- CdZn2BiSb (P-3m1), 2 + 2 superlattice: GGA-PBEsol atomic volume 24.3 A^3/atom
- Lu-Nb-Co compound LuNbCo4 (F-43m): MACE-MPA-0 (machine-learned potential) atomic volume 13.8 A^3/atom